Relaxed structures from a DFT study of Mg at the coincidence interface of Cu(111) with N-terminated wurtzite AlN(000-1)

They can include metastable forms and reference structures, such as a clean host or a free molecule. Learned potentials proposed many of the starting structures, and made any amorphous part.

A periodic cell (Al36Cu87MgN36), relaxed in r2SCAN with the first 31 atoms held:
160
Lattice="8.849 2.1896 0 -6.3207 6.5687 0 0 0 24.7168" pbc="T T T"
N 1.268 1.197 20.802
N 4.221 1.946 20.802
N 7.165 2.668 20.793
N -0.849 3.388 20.788
N 2.096 4.128 20.802
N 5.052 4.867 20.788
N -2.939 5.585 20.788
N -0.002 6.317 20.793
N 2.95 7.044 20.793
Al 0.83 2.898 21.421
Al 3.788 3.657 21.421
Al -4.21 4.382 21.43
Al 6.73 4.368 21.43
Al -1.256 5.09 21.43
Al 1.677 5.837 21.444
Al -3.354 7.285 21.421
Al -0.411 8.023 21.444
Al 2.526 8.738 21.444
Cu -1.247 3.169 23.728
Cu 5.062 5.321 23.728
Cu -2.551 5.35 23.728
Cu -0.003 0.985 23.821
Cu 6.315 3.136 23.768
Cu 0.018 5.347 23.768
Cu 2.548 5.335 23.821
Cu -5.069 5.356 23.768
Cu -1.281 7.52 23.821
Cu 1.264 7.533 23.75
Cu 2.514 0.971 23.884
Cu 3.793 3.137 23.884
Cu 1.278 3.162 23.884
Cu -3.8 4.606 1.119
Cu -1.266 4.62 1.119
Cu 6.328 4.608 1.119
Cu -0.009 2.427 1.171
Cu 2.528 2.421 1.214
Cu 5.071 2.413 1.185
Cu 7.583 2.414 1.163
Cu 1.265 4.628 1.185
Cu 3.801 4.615 1.171
Cu -5.072 6.792 1.184
Cu -2.529 6.791 1.171
Cu 0.007 6.803 1.164
Cu 2.522 6.805 1.163
Cu -1.274 1.688 3.214
Cu 1.253 1.687 3.231
Cu 3.796 1.683 3.232
Cu 6.321 1.685 3.231
Cu -2.532 3.879 3.184
Cu -0.011 3.881 3.215
Cu 2.526 3.886 3.232
Cu 5.059 3.884 3.215
Cu -3.793 6.06 3.214
Cu -1.263 6.062 3.215
Cu 1.262 6.071 3.231
Cu 3.792 6.074 3.215
Cu 2.522 8.256 3.23
Cu -0.01 0.962 5.288
Cu 2.519 0.958 5.277
Cu 3.792 3.147 5.277
Cu 6.315 3.15 5.285
Cu -1.273 3.153 5.276
Cu 1.26 3.155 5.278
Cu -5.061 5.34 5.286
Cu -2.534 5.334 5.276
Cu -0.003 5.339 5.286
Cu 2.528 5.343 5.288
Cu 5.057 5.341 5.275
Cu -1.268 7.524 5.288
Cu 1.26 7.529 5.291
Cu 0.007 2.427 7.328
Cu 2.522 2.415 7.332
Cu 5.056 2.416 7.346
Cu 7.586 2.411 7.345
Cu -3.805 4.594 7.342
Cu -1.277 4.615 7.342
Cu 1.254 4.609 7.348
Cu 3.79 4.587 7.328
Cu 6.327 4.605 7.342
Cu -5.066 6.789 7.345
Cu -2.552 6.8 7.329
Cu -0.007 6.803 7.347
Cu 2.514 6.789 7.347
Cu -1.218 1.671 9.377
Cu 1.279 1.663 9.406
Cu 3.796 1.711 9.407
Cu 6.34 1.714 9.438
Cu -2.533 3.874 9.432
Cu -0.045 3.897 9.415
Cu 2.496 3.866 9.408
Cu 5.095 3.894 9.414
Cu -3.802 6.016 9.413
Cu 3.751 6.023 9.378
Cu -1.286 6.113 9.378
Cu 1.218 6.066 9.441
Cu 2.538 8.214 9.439
Cu 2.601 0.837 11.402
Cu 0.03 0.937 11.412
Cu 1.125 3.138 11.403
Cu 3.852 3.267 11.403
Cu -3.969 4.449 11.396
Cu 6.546 4.54 11.397
Cu -1.319 4.837 11.397
Cu 2.493 5.317 11.414
Cu -1.266 7.559 11.414
Mg 1.262 7.527 11.823
N 8.786 2.176 13.205
N 1.716 5.88 13.205
N -0.391 7.961 13.205
N 0.844 2.913 13.311
N 3.796 3.631 13.31
N -4.204 4.38 13.306
N 6.724 4.369 13.307
N -1.259 5.08 13.307
N -3.379 7.284 13.31
Al 1.247 1.2 13.856
Al 4.224 1.922 13.856
Al 7.118 2.689 13.881
Al -0.849 3.379 13.857
Al 2.11 4.138 13.857
Al 5.047 4.864 13.857
Al -2.936 5.585 13.857
Al -0.002 6.261 13.882
Al 2.994 7.068 13.881
N 1.254 1.198 15.767
N 4.223 1.929 15.767
N 7.151 2.657 15.773
N -0.844 3.386 15.778
N 2.106 4.136 15.768
N 5.049 4.858 15.778
N -2.943 5.587 15.778
N 0.011 6.307 15.773
N 2.949 7.057 15.773
Al 0.842 2.909 16.367
Al 3.793 3.636 16.367
Al -4.209 4.373 16.373
Al 6.733 4.37 16.373
Al -1.263 5.089 16.373
Al 1.694 5.83 16.386
Al -3.373 7.286 16.367
Al -0.424 8.007 16.385
Al 2.52 8.753 16.385
N 0.845 2.907 18.279
N 3.789 3.638 18.279
N 6.737 4.365 18.279
N -1.259 5.096 18.279
N 1.689 5.83 18.285
N 4.634 6.563 18.279
N -3.371 7.291 18.28
N -0.422 8.013 18.284
N 2.524 8.75 18.284
Al 1.265 1.205 18.889
Al 4.214 1.937 18.889
Al 7.159 2.666 18.889
Al -0.845 3.39 18.877
Al 2.105 4.125 18.889
Al 5.053 4.859 18.878
Al -2.945 5.586 18.877
Al 0.001 6.311 18.889
Al 2.952 7.048 18.889

A periodic cell (Al36Cu87MgN36), relaxed in r2SCAN with the first 31 atoms held:
160
Lattice="8.849 2.1896 0 -6.3207 6.5687 0 0 0 24.7168" pbc="T T T"
N 1.268 1.197 20.802
N 4.221 1.946 20.802
N 7.165 2.668 20.793
N -0.849 3.388 20.788
N 2.096 4.128 20.802
N 5.052 4.867 20.788
N -2.939 5.585 20.788
N -0.002 6.317 20.793
N 2.95 7.044 20.793
Al 0.83 2.898 21.421
Al 3.788 3.657 21.421
Al -4.21 4.382 21.43
Al 6.73 4.368 21.43
Al -1.256 5.09 21.43
Al 1.677 5.837 21.444
Al -3.354 7.285 21.421
Al -0.411 8.023 21.444
Al 2.526 8.738 21.444
Cu -1.247 3.169 23.728
Cu 5.062 5.321 23.728
Cu -2.551 5.35 23.728
Cu -0.003 0.985 23.821
Cu 6.315 3.136 23.768
Cu 0.018 5.347 23.768
Cu 2.548 5.335 23.821
Cu -5.069 5.356 23.768
Cu -1.281 7.52 23.821
Cu 1.264 7.533 23.75
Cu 2.514 0.971 23.884
Cu 3.793 3.137 23.884
Cu 1.278 3.162 23.884
Cu -3.827 4.595 1.119
Cu -1.292 4.608 1.117
Cu 6.302 4.595 1.119
Cu -0.034 2.414 1.17
Cu 2.503 2.409 1.214
Cu 5.044 2.4 1.19
Cu 7.557 2.4 1.161
Cu 1.24 4.616 1.184
Cu 3.776 4.603 1.175
Cu -5.098 6.781 1.184
Cu -2.555 6.779 1.173
Cu -0.02 6.79 1.165
Cu 2.497 6.792 1.163
Cu -1.324 1.66 3.208
Cu 1.205 1.663 3.234
Cu 3.743 1.659 3.239
Cu 6.271 1.658 3.234
Cu -2.582 3.857 3.182
Cu -0.06 3.858 3.207
Cu 2.478 3.862 3.234
Cu 5.01 3.86 3.22
Cu -3.844 6.04 3.218
Cu -1.315 6.038 3.215
Cu 1.212 6.048 3.23
Cu 3.744 6.051 3.216
Cu 2.471 8.229 3.231
Cu -0.082 0.918 5.283
Cu 2.442 0.923 5.297
Cu -1.343 3.113 5.256
Cu 1.188 3.123 5.275
Cu 3.721 3.113 5.283
Cu 6.243 3.108 5.287
Cu -2.61 5.304 5.278
Cu -0.076 5.305 5.278
Cu 2.459 5.312 5.285
Cu 4.986 5.31 5.276
Cu -1.346 7.488 5.29
Cu 1.186 7.49 5.299
Cu 3.715 7.495 5.294
Cu -0.09 2.365 7.304
Cu 2.425 2.379 7.343
Cu -1.372 4.557 7.309
Cu 1.167 4.575 7.338
Cu 3.697 4.551 7.323
Cu 6.236 4.553 7.324
Cu -0.116 6.755 7.349
Cu 4.954 2.364 7.356
Cu 7.488 2.354 7.357
Cu -3.897 4.555 7.356
Cu -5.17 6.733 7.372
Cu 2.42 6.744 7.36
Cu -2.651 6.759 7.352
Cu -0.123 3.816 9.337
Cu -1.335 1.606 9.375
Cu 1.143 1.623 9.391
Cu -2.645 3.792 9.408
Cu 4.975 3.84 9.382
Cu 2.387 3.852 9.421
Cu -1.41 5.994 9.368
Cu 1.065 6.041 9.439
Cu 3.648 5.976 9.39
Cu 3.683 1.67 9.454
Cu 6.169 1.655 9.465
Cu -3.904 5.981 9.459
Cu 2.406 8.139 9.492
Cu -0.131 0.846 11.438
Cu 2.345 0.963 11.379
Cu 1.02 3.143 11.394
Cu 3.743 3.442 11.405
Cu 6.381 4.349 11.399
Cu -4.006 4.357 11.391
Cu -1.31 4.436 11.351
Cu 2.265 5.512 11.416
Cu 0.967 7.65 11.54
Mg -1.561 6.963 11.802
N -1.241 5.152 13.206
N -3.284 7.305 13.228
N -0.38 7.965 13.221
N 0.007 0.044 13.255
N -2.105 2.199 13.302
N 0.874 2.942 13.32
N 3.831 3.643 13.326
N -4.185 4.397 13.305
N 1.748 5.853 13.274
Al 7.162 2.681 13.847
Al -0.827 3.416 13.838
Al 2.987 7.097 13.826
Al 1.31 1.231 13.851
Al 4.268 1.976 13.906
Al 2.151 4.145 13.875
Al 5.066 4.885 13.868
Al -2.932 5.587 13.874
Al 0.078 6.285 13.894
N 1.297 1.217 15.761
N 4.246 1.942 15.789
N 7.173 2.673 15.761
N -0.827 3.412 15.757
N 2.133 4.141 15.785
N 5.07 4.874 15.784
N -2.92 5.604 15.772
N 0.028 6.313 15.78
N 2.969 7.072 15.755
Al 0.017 0.009 16.362
Al -2.093 2.192 16.361
Al 0.861 2.923 16.362
Al 3.815 3.653 16.384
Al -4.199 4.389 16.366
Al -1.242 5.103 16.384
Al 1.723 5.845 16.379
Al -3.348 7.3 16.387
Al -0.391 8.02 16.387
N -2.098 2.185 18.272
N 0.853 2.914 18.276
N 3.803 3.645 18.289
N -4.203 4.384 18.274
N -1.25 5.103 18.282
N 1.702 5.838 18.283
N -6.31 6.57 18.272
N -3.357 7.297 18.288
N -0.407 8.021 18.285
Al 1.273 1.211 18.889
Al 4.229 1.944 18.894
Al 7.174 2.674 18.885
Al -0.835 3.396 18.88
Al 2.114 4.133 18.888
Al 5.067 4.869 18.877
Al -2.935 5.591 18.883
Al 0.015 6.319 18.889
Al 2.962 7.058 18.885

A periodic cell (Al36Cu88MgN36), relaxed in r2SCAN with the first 31 atoms held:
161
Lattice="8.849 2.1896 0 -6.3207 6.5687 0 0 0 24.7168" pbc="T T T"
N 1.268 1.197 20.802
N 4.221 1.946 20.802
N 7.165 2.668 20.793
N -0.849 3.388 20.788
N 2.096 4.128 20.802
N 5.052 4.867 20.788
N -2.939 5.585 20.788
N -0.002 6.317 20.793
N 2.95 7.044 20.793
Al 0.83 2.898 21.421
Al 3.788 3.657 21.421
Al -4.21 4.382 21.43
Al 6.73 4.368 21.43
Al -1.256 5.09 21.43
Al 1.677 5.837 21.444
Al -3.354 7.285 21.421
Al -0.411 8.023 21.444
Al 2.526 8.738 21.444
Cu -1.247 3.169 23.728
Cu 5.062 5.321 23.728
Cu -2.551 5.35 23.728
Cu -0.003 0.985 23.821
Cu 6.315 3.136 23.768
Cu 0.018 5.347 23.768
Cu 2.548 5.335 23.821
Cu -5.069 5.356 23.768
Cu -1.281 7.52 23.821
Cu 1.264 7.533 23.75
Cu 2.514 0.971 23.884
Cu 3.793 3.137 23.884
Cu 1.278 3.162 23.884
Cu -3.864 4.58 1.116
Cu -1.33 4.594 1.116
Cu 6.263 4.582 1.119
Cu -0.073 2.403 1.164
Cu 2.464 2.396 1.21
Cu 5.006 2.387 1.188
Cu 7.518 2.388 1.158
Cu 1.201 4.603 1.183
Cu 3.736 4.589 1.174
Cu -5.136 6.768 1.176
Cu -2.593 6.765 1.168
Cu -0.058 6.777 1.162
Cu 2.458 6.779 1.159
Cu -1.398 1.64 3.206
Cu 1.13 1.638 3.225
Cu 3.671 1.635 3.229
Cu 6.199 1.636 3.229
Cu -2.655 3.831 3.183
Cu -0.135 3.833 3.206
Cu 2.402 3.836 3.23
Cu 4.935 3.834 3.219
Cu -3.917 6.014 3.206
Cu -1.388 6.015 3.206
Cu 1.138 6.026 3.225
Cu 3.669 6.025 3.212
Cu 2.4 8.208 3.224
Cu -0.194 0.888 5.28
Cu 2.337 0.884 5.274
Cu -1.452 3.077 5.271
Cu 1.075 3.079 5.271
Cu 3.61 3.074 5.276
Cu 6.137 3.076 5.284
Cu -2.714 5.266 5.265
Cu -0.186 5.27 5.268
Cu 2.346 5.27 5.274
Cu 4.879 5.267 5.275
Cu -1.45 7.455 5.278
Cu 1.079 7.459 5.29
Cu 3.608 7.455 5.277
Cu -0.239 2.318 7.335
Cu 2.276 2.325 7.327
Cu 4.814 2.326 7.34
Cu -4.035 4.505 7.324
Cu -1.51 4.52 7.32
Cu 1.006 4.516 7.32
Cu 3.55 4.504 7.315
Cu 6.095 4.5 7.348
Cu -5.313 6.694 7.33
Cu -2.785 6.712 7.327
Cu -0.256 6.709 7.332
Cu 2.276 6.688 7.335
Cu 7.341 2.318 7.359
Cu 0.994 1.534 9.409
Cu 3.499 1.608 9.402
Cu 6.01 1.595 9.429
Cu -0.325 3.742 9.386
Cu -2.825 3.759 9.381
Cu 2.193 3.794 9.373
Cu 4.765 3.79 9.4
Cu -4.1 5.919 9.378
Cu 0.905 5.947 9.402
Cu 3.502 5.928 9.378
Cu -1.605 5.962 9.383
Cu 2.233 8.071 9.41
Cu 7.327 3.716 9.468
Cu -0.118 0.59 11.43
Cu 2.357 0.698 11.398
Cu -1.687 3.022 11.398
Cu 0.869 2.971 11.406
Cu 3.328 3.149 11.379
Cu -4.111 4.43 11.357
Cu -0.512 5.159 11.411
Cu 2.17 5.38 11.386
Cu -1.594 7.368 11.429
Cu 0.854 7.417 11.453
Mg 5.776 3.168 11.799
N 5.988 1.504 13.222
N -2.06 2.191 13.24
N 3.922 3.628 13.236
N 0.066 0.044 13.307
N -4.135 4.402 13.277
N -1.156 5.122 13.285
N 1.782 5.864 13.265
N -3.283 7.304 13.266
N 0.931 2.934 13.357
Al -2.858 5.596 13.82
Al 3.037 7.094 13.824
Al 1.351 1.231 13.887
Al 4.275 1.937 13.906
Al 7.273 2.7 13.939
Al -0.764 3.414 13.876
Al 2.21 4.149 13.852
Al 5.11 4.914 13.874
Al 0.094 6.338 13.869
N 1.329 1.22 15.791
N 4.275 1.948 15.787
N 7.212 2.688 15.804
N -0.794 3.406 15.779
N 2.176 4.147 15.766
N 5.107 4.872 15.771
N -2.885 5.603 15.753
N 0.064 6.343 15.768
N 3.006 7.072 15.755
Al -2.062 2.206 16.396
Al 0.902 2.929 16.37
Al 3.846 3.656 16.39
Al -4.161 4.396 16.361
Al -1.208 5.117 16.366
Al 1.752 5.851 16.369
Al -6.259 6.574 16.387
Al -3.314 7.292 16.387
Al -0.367 8.03 16.402
N -2.083 2.19 18.287
N 0.874 2.919 18.28
N 3.822 3.648 18.288
N -4.183 4.384 18.27
N -1.229 5.108 18.272
N 1.718 5.84 18.275
N -6.292 6.569 18.286
N -3.336 7.297 18.288
N -0.391 8.026 18.291
Al 1.293 1.214 18.892
Al 4.244 1.946 18.899
Al 7.191 2.676 18.894
Al -0.815 3.404 18.883
Al 2.131 4.137 18.892
Al 5.08 4.873 18.887
Al -2.916 5.591 18.883
Al 0.031 6.321 18.89
Al 2.979 7.055 18.888

A periodic cell (Al36Cu88MgN36), relaxed in r2SCAN with the first 31 atoms held:
161
Lattice="8.849 2.1896 0 -6.3207 6.5687 0 0 0 24.7168" pbc="T T T"
N 1.268 1.197 20.802
N 4.221 1.946 20.802
N 7.165 2.668 20.793
N -0.849 3.388 20.788
N 2.096 4.128 20.802
N 5.052 4.867 20.788
N -2.939 5.585 20.788
N -0.002 6.317 20.793
N 2.95 7.044 20.793
Al 0.83 2.898 21.421
Al 3.788 3.657 21.421
Al -4.21 4.382 21.43
Al 6.73 4.368 21.43
Al -1.256 5.09 21.43
Al 1.677 5.837 21.444
Al -3.354 7.285 21.421
Al -0.411 8.023 21.444
Al 2.526 8.738 21.444
Cu -1.247 3.169 23.728
Cu 5.062 5.321 23.728
Cu -2.551 5.35 23.728
Cu -0.003 0.985 23.821
Cu 6.315 3.136 23.768
Cu 0.018 5.347 23.768
Cu 2.548 5.335 23.821
Cu -5.069 5.356 23.768
Cu -1.281 7.52 23.821
Cu 1.264 7.533 23.75
Cu 2.514 0.971 23.884
Cu 3.793 3.137 23.884
Cu 1.278 3.162 23.884
Cu -3.799 4.605 1.119
Cu -1.267 4.618 1.119
Cu 6.328 4.608 1.118
Cu -0.008 2.425 1.167
Cu 2.528 2.421 1.208
Cu 5.07 2.414 1.179
Cu 7.583 2.414 1.155
Cu 1.263 4.626 1.179
Cu 3.799 4.615 1.167
Cu -5.07 6.791 1.179
Cu -2.528 6.791 1.167
Cu 0.006 6.802 1.155
Cu 2.523 6.804 1.156
Cu -1.274 1.687 3.205
Cu 1.258 1.683 3.225
Cu 3.796 1.688 3.225
Cu 6.321 1.687 3.214
Cu -2.531 3.878 3.189
Cu -0.011 3.872 3.208
Cu 2.522 3.883 3.225
Cu 5.052 3.887 3.209
Cu -3.786 6.064 3.208
Cu -1.262 6.061 3.205
Cu 1.261 6.07 3.215
Cu 3.792 6.074 3.206
Cu 2.524 8.255 3.214
Cu -0.006 0.961 5.267
Cu 2.53 0.961 5.278
Cu -1.273 3.145 5.279
Cu 1.259 3.14 5.277
Cu 3.782 3.151 5.277
Cu 6.306 3.153 5.261
Cu -5.05 5.343 5.261
Cu -2.528 5.334 5.278
Cu -0.004 5.325 5.26
Cu 2.529 5.336 5.265
Cu 5.053 5.341 5.279
Cu -1.271 7.523 5.266
Cu 1.26 7.527 5.258
Cu 0.004 2.42 7.344
Cu 5.04 2.414 7.314
Cu 7.579 2.43 7.284
Cu -3.802 4.595 7.345
Cu -1.274 4.609 7.346
Cu 1.263 4.593 7.314
Cu 3.788 4.59 7.343
Cu 6.324 4.603 7.347
Cu -5.057 6.801 7.314
Cu -2.546 6.797 7.343
Cu -0.022 6.784 7.284
Cu 2.537 6.783 7.283
Cu 2.522 2.413 7.361
Cu 6.354 1.681 9.29
Cu 1.237 6.09 9.29
Cu 2.506 8.211 9.291
Cu 1.277 1.649 9.44
Cu -1.204 1.666 9.424
Cu 3.806 1.71 9.438
Cu 5.102 3.833 9.414
Cu -2.533 3.869 9.442
Cu 0 3.93 9.412
Cu 2.488 3.87 9.439
Cu -3.853 6.034 9.414
Cu 3.746 6.009 9.421
Cu -1.292 6.12 9.419
Cu 5.376 2.087 11.399
Cu 0.061 2.608 11.411
Cu -3.921 4.529 11.418
Cu 3.923 4.458 11.41
Cu 6.45 4.54 11.419
Cu -1.275 4.753 11.418
Cu 1.389 5.042 11.399
Cu -5.519 6.688 11.399
Cu -2.728 6.756 11.41
Cu 1.256 7.514 11.361
Mg 2.527 2.418 11.85
N 5.911 1.479 13.227
N 1.651 5.823 13.224
N 2.549 8.721 13.229
N 2.965 0.766 13.264
N 0.876 2.869 13.264
N 3.741 3.627 13.264
N 6.743 4.373 13.33
N -1.271 5.095 13.329
N 4.638 6.552 13.329
Al 7.19 2.67 13.82
Al -0.02 6.334 13.82
Al 2.94 7.017 13.82
Al 1.248 1.157 13.919
Al 4.262 1.944 13.918
Al -0.834 3.393 13.879
Al 2.073 4.162 13.918
Al 5.05 4.846 13.879
Al -2.955 5.592 13.879
N -0.004 6.327 15.75
N 2.939 7.035 15.75
N 1.268 1.197 15.795
N 4.218 1.943 15.795
N 7.175 2.661 15.75
N -0.833 3.392 15.783
N 2.097 4.125 15.794
N 5.048 4.846 15.782
N -2.954 5.595 15.782
Al 0.838 2.902 16.401
Al 3.788 3.645 16.401
Al 6.744 4.361 16.364
Al -1.26 5.104 16.364
Al 1.673 5.839 16.38
Al 4.627 6.559 16.364
Al -3.364 7.287 16.401
Al -0.407 8.022 16.38
Al 2.524 8.732 16.379
N 0.843 2.904 18.295
N 3.787 3.641 18.295
N 6.739 4.365 18.272
N -1.26 5.098 18.272
N 1.683 5.83 18.28
N 4.633 6.562 18.272
N -3.367 7.292 18.295
N -0.419 8.019 18.28
N 2.528 8.745 18.28
Al 1.264 1.2 18.898
Al 4.22 1.939 18.898
Al 7.164 2.667 18.89
Al -0.849 3.393 18.882
Al 2.101 4.129 18.898
Al 5.057 4.862 18.882
Al -2.945 5.582 18.882
Al -0.002 6.316 18.89
Al 2.95 7.044 18.89

A periodic cell (Al36Cu87MgN36), relaxed in r2SCAN with the first 31 atoms held:
160
Lattice="8.849 2.1896 0 -6.3207 6.5687 0 0 0 24.7168" pbc="T T T"
N 1.268 1.197 20.802
N 4.221 1.946 20.802
N 7.165 2.668 20.793
N -0.849 3.388 20.788
N 2.096 4.128 20.802
N 5.052 4.867 20.788
N -2.939 5.585 20.788
N -0.002 6.317 20.793
N 2.95 7.044 20.793
Al 0.83 2.898 21.421
Al 3.788 3.657 21.421
Al -4.21 4.382 21.43
Al 6.73 4.368 21.43
Al -1.256 5.09 21.43
Al 1.677 5.837 21.444
Al -3.354 7.285 21.421
Al -0.411 8.023 21.444
Al 2.526 8.738 21.444
Cu -1.247 3.169 23.728
Cu 5.062 5.321 23.728
Cu -2.551 5.35 23.728
Cu -0.003 0.985 23.821
Cu 6.315 3.136 23.768
Cu 0.018 5.347 23.768
Cu 2.548 5.335 23.821
Cu -5.069 5.356 23.768
Cu -1.281 7.52 23.821
Cu 1.264 7.533 23.75
Cu 2.514 0.971 23.884
Cu 3.793 3.137 23.884
Cu 1.278 3.162 23.884
Cu -3.797 4.6 1.116
Cu -1.264 4.613 1.116
Cu 6.331 4.601 1.117
Cu -0.007 2.42 1.167
Cu 2.53 2.415 1.209
Cu 5.073 2.407 1.182
Cu 7.586 2.407 1.159
Cu 1.267 4.622 1.181
Cu 3.804 4.609 1.169
Cu -5.069 6.786 1.18
Cu -2.527 6.784 1.167
Cu 0.009 6.797 1.159
Cu 2.525 6.798 1.16
Cu -1.27 1.675 3.208
Cu 1.257 1.675 3.224
Cu 3.798 1.671 3.225
Cu 6.325 1.672 3.225
Cu -2.527 3.866 3.182
Cu -0.007 3.867 3.207
Cu 2.531 3.873 3.225
Cu 5.064 3.872 3.212
Cu -3.788 6.048 3.21
Cu -1.26 6.049 3.207
Cu 1.266 6.059 3.221
Cu 3.8 6.061 3.209
Cu 2.528 8.242 3.222
Cu -0.002 0.939 5.274
Cu 2.52 0.94 5.271
Cu -1.265 3.134 5.268
Cu 1.268 3.138 5.268
Cu 3.799 3.126 5.271
Cu 6.323 3.13 5.279
Cu -5.052 5.32 5.281
Cu -2.529 5.315 5.272
Cu 0.001 5.32 5.27
Cu 2.538 5.325 5.272
Cu 5.066 5.32 5.275
Cu -1.266 7.506 5.274
Cu 1.27 7.51 5.279
Cu 0.019 2.389 7.304
Cu 2.525 2.393 7.33
Cu 5.065 2.386 7.338
Cu 7.603 2.389 7.335
Cu -3.796 4.564 7.343
Cu -1.27 4.595 7.336
Cu 1.269 4.594 7.32
Cu 3.799 4.559 7.317
Cu 6.345 4.578 7.339
Cu -5.06 6.754 7.343
Cu -2.558 6.783 7.313
Cu 0.001 6.783 7.317
Cu 2.524 6.759 7.338
Cu 0.012 3.829 9.335
Cu -1.296 6.145 9.335
Cu 1.3 1.596 9.405
Cu -1.186 1.655 9.393
Cu 3.804 1.709 9.418
Cu 6.381 1.708 9.405
Cu -2.53 3.83 9.435
Cu 2.498 3.842 9.405
Cu 5.1 3.857 9.393
Cu -3.784 5.971 9.421
Cu 1.185 6.038 9.42
Cu 3.746 5.97 9.374
Cu 2.553 8.154 9.428
Cu 0.05 0.769 11.416
Cu 2.702 0.789 11.412
Cu 1.17 3.011 11.395
Cu 3.838 3.378 11.414
Cu -4.019 4.404 11.393
Cu 6.462 4.411 11.396
Mg -1.083 4.823 11.444
Cu 2.336 5.344 11.417
Cu -1.137 7.79 11.414
Cu 1.253 7.49 11.528
N 8.813 2.204 13.236
N 1.7 5.863 13.231
N -0.427 7.991 13.247
N 0.833 2.932 13.307
N 3.789 3.642 13.328
N -4.2 4.389 13.298
N 6.727 4.386 13.299
N -3.38 7.29 13.327
N -1.25 5.086 13.374
Al 7.129 2.679 13.837
Al 2.969 7.08 13.829
Al 1.252 1.219 13.865
Al 4.207 1.935 13.88
Al -0.85 3.378 13.915
Al 2.103 4.143 13.873
Al 5.046 4.874 13.864
Al -2.938 5.593 13.881
Al 0.009 6.305 13.882
N 1.256 1.212 15.778
N 4.215 1.939 15.787
N 7.15 2.667 15.758
N -0.845 3.386 15.81
N 2.101 4.14 15.781
N 5.049 4.866 15.783
N -2.949 5.594 15.795
N 0.012 6.322 15.785
N 2.947 7.062 15.752
Al 8.838 2.188 16.368
Al 0.845 2.914 16.387
Al 3.79 3.646 16.374
Al 6.73 4.366 16.379
Al -1.261 5.103 16.372
Al 1.695 5.844 16.381
Al 4.63 6.571 16.37
Al -3.377 7.293 16.378
Al -0.422 8.021 16.382
N 0.845 2.911 18.294
N 3.788 3.643 18.287
N 6.735 4.367 18.285
N -1.26 5.101 18.283
N 1.689 5.835 18.286
N 4.631 6.567 18.28
N -3.372 7.295 18.29
N -0.422 8.02 18.287
N 2.523 8.753 18.279
Al 1.262 1.206 18.888
Al 4.214 1.942 18.887
Al 7.16 2.668 18.886
Al -0.847 3.395 18.875
Al 2.105 4.132 18.889
Al 5.051 4.864 18.877
Al -2.946 5.588 18.874
Al 0.001 6.317 18.883
Al 2.95 7.053 18.885
